Calculations on triclinic Pd5Si2F2 in P1 with r2SCAN meta-GGA yield a density of 7.23 g/cm³, an energy above competing phases of 230 meV/atom, a cohesive energy of 4.63 eV/atom and a states at Fermi level of 0.26 per eV per atom.

With r2SCAN+U, we obtain for monoclinic FeCoNiCuO4 in P2/c a density of 5.99 g/cm³ and an energy above competing phases of 30 meV/atom.

With r2SCAN meta-GGA, we obtain for CrAgAl2 in Pm a density of 5.66 g/cm³, a cohesive energy of 3.41 eV/atom and a states at Fermi level of 0.277 per eV per atom.

Calculations on cubic trimanganese silicide (Mn3Si) in Pm-3n with OFR2 yield a density of 7.35 g/cm³ and a states at Fermi level of 0.77 per eV per atom. Measurements on Mn3Si (high temperature form) find a density of 6.6 g/cm³ (pycnometry).